Simulation summary

[r2SCAN] N dangling bond (backed by two Si) near the interface of Si3N4 on GaN(1-100), 3.4 Å into the amorphous Si3N4 from interface 2, total charge 0, reaction: N• + H2 → N-H + H (remark: one path at one site in one model; the released atom ends up bonded, not free; not checked against measurements): energy of the initial state with respect to the neutral dangling bond plus free H2 = 0.45 eV
[LC-ωPBE] threefold-coordinated C atom with one dangling bond and three Si neighbours, near the interface between SiO2 and the polar (0001) and (000-1) faces of 4H-SiC (model no. 2), 0.8 Å into the 4H-SiC from interface 2, the C face, (000-1), of 4H-SiC against SiO2, total charge 0, reaction: C• + H2 → C-H + H (remark: one path at one site in one model; the start is hardly a minimum; the same calculation in HSE06 missed its lab check): energy of the initial state with respect to the neutral dangling bond plus free H2 = 1.00 eV